Calculated properties

ωB97M-V//PBE0-D3(BJ) run on gas-phase reaction AlBr3(py) → AlBr3 + pyridine, py: pyridine (remark: this method missed its lab check) finished: bond dissociation enthalpy, ΔH_298 = 165.6 kJ mol⁻¹, ΔG (298 K, 1 bar) = 118 kJ mol⁻¹, ΔG (500 K, 1 bar) = 83 kJ mol⁻¹, ΔG (700 K, 1 bar) = 48 kJ mol⁻¹
r2SCAN+rVV10 run on one V adatom on free-standing monolayer 1H-MoS2 with a 21.8° pentagon/heptagon tilt grain boundary (Mo-Mo bonded), at the transition state for passing through finished: sheet deformation energy = 1.79 eV
DFT-LDA run on polar orthorhombic (Pca21) ZrO2 with Ce on 12.5% of the cation sites, with the dopants clustered on neighbouring sites, stress-free, Zr28Ce4O64 cell, uniform polarization reversal with the polar and spacer layers swapping roles (remark: not checked against measurements) finished: switching barrier E_b = 14.8 meV per formula unit, total energy change on polarization reversal with the dopant configuration frozen = 6.6 meV per formula unit, spontaneous polarization P_s (half the switched charge along c) = 46.0 μC cm⁻²
HSE06 on r2SCAN geometries run on amorphous InGaZnO_x (In/Ga/Zn molar ratio 1/2/1), O atom (bonded to 1 In and 2 Ga; 2.77 Å from the defect) at an O vacancy holding one H (charge -1; as H on metal; the missing O was bonded to 1 In and 2 Ga; nearest metals Ga at 1.9 Å, In at 2.5 Å, Ga at 2.7 Å, In at 3.0 Å and In at 3.6 Å) (remark: such values missed their lab check; a learned potential made the glass; metals trap two of the electrons, and in HSE06 such forms are almost never as stable as charge +1; includes a lasting rearrangement of the glass) finished: ¹⁷O C_Q = 4.95 MHz